Compound, Space group, Case, Method, Remark, Result
LaZnGe2, Cmcm, -, MS-B86bl, doubtful: it includes the strain energy of another functional's geometry, formation energy -0.59 eV per atom
Ti₁₃Mo₁₃SiC₂₅, "R3, No. 146", -, DFT-LDA, -, density of states within about 0.4 eV of the Fermi energy 0.131 states/eV per atom
NbW3S5Se3, P3m1, "neutral W vacancy (site 3 of 3), 36-atom cell", GAM, -, density of states within about 0.4 eV of the Fermi energy 0.382 states/eV per atom
Rh4NiIn5, P4/mmm, "(101) surface, 9.2 Å film", HSE06 hybrid DFT, -, calculated bandgap energy 0.00 eV
Ca₅PdAu₄ (110) surface, "P4/mmm, No. 123", 7.5 Å thick, DFT (PBEsol), -, density of states within about 0.2 eV of the Fermi energy 0.563 states/eV per atom
La₂Ag₂O₅, "C2/m, No. 12", "mercury incorporated on the silver sublattice (HgAg), 1 out of 8", PET-MAD-S 1.6 (machine-learned potential), -, energy of substitution 0.27 eV
Ge7S3SeTe3, P1, "neutral Se-on-S antisite (site 2 of 3), 70-atom cell, from the pure elements", PET-OMAD-S (machine-learned potential), doubtful, defect formation enthalpy ΔH_f -0.03 eV
SrMg2Rh2, P4/mbm, -, DFT (PBEsol), -, density of states within about 0.2 eV of the Fermi energy 0.344 states/eV per atom; VRH shear modulus G 37.83 GPa; Young's modulus (Voigt–Reuss–Hill average) 98.05 GPa; C11 148.8 GPa; C12 54.82 GPa; C13 48.05 GPa
Si₇C₂Ge₅, "C2, No. 5", "gallium incorporated on the silicon sublattice (GaSi) (site 2 of 4), 3.57% Ga-doped", r2SCAN meta-GGA, -, length of lattice vector a 11.56 Å; b-axis length 5.233 Å; length of lattice vector c 8.171 Å; ⟨d_NN⟩ at the dopant site 2.063 Å; change in cell volume per atom 0.393 %
Sc₂Ag₂C, -, "(11-20) surface slab, slab thickness of about 10 Å, surface indexed in the ordered cell", HSE06 hybrid DFT, -, calculated bandgap energy 0.00 eV
TiP-type ZrP, -, "niobium incorporated on the zirconium sublattice (NbZr), 1 out of 16", r2SCAN meta-GGA, -, energy of substitution 1.41 eV
Y₆RhZn, "C2/m, No. 12", "aluminum incorporated on the zinc sublattice (AlZn), 1 out of 4", r2SCAN meta-GGA, -, density of states within about 0.4 eV of the Fermi energy 1.155 states/eV per atom
CaCu₆As₂, "P4/mmm, No. 123", "neutral boron at an interstitial site (Bᵢ), supercell size: 36 atoms, reference: pure elements", BEEF-vdW, doubtful: it includes the strain energy of another functional's geometry, defect formation enthalpy ΔH_f 2.01 eV
Zr₆RuBi₂, "P31m, No. 157", "hafnium incorporated on the zirconium sublattice (HfZr) (14-fold site), 1 out of 18", DFT (PBEsol), -, energy of substitution 0.07 eV
Mn2Fe5Ni7, P4/mmm, "Ag substituting for Ni (site 2 of 4), 14.3% Ag", optB88-vdW, doubtful, cell spin magnetic moment 19.26 Bohr magnetons
HfZr₅In₄ (110) surface, "P4/mmm, No. 123", 4.4 Å thick, HSE06 hybrid DFT, -, calculated bandgap energy 0.00 eV